{"formula": "B substituting for Si at the coincidence interface of Si-terminated NiSi2(111) with Ti-terminated TiN(111)", "case": "most stable site, one solute atom per 0.88 nm², matched at 7:12 surface cells, rotated by 10.9°, TiN strained by -2.8% and -2.8%", "xc": "DFT (r2SCAN)", "remark": "an idealized interface, with no sites tried inside the TiN", "shortest B-Ni distance from the solute [Å]": 2.10, "shortest B-Si distance from the solute [Å]": 2.12, "shortest B-Ti distance from the solute [Å]": 2.28, "Q_Bader(B solute) [e]": -1.09, "Hirshfeld magnetic moment on the B solute atom [μB]": 0.00, "Voronoi atomic volume of segregated B [Å³]": 11.9}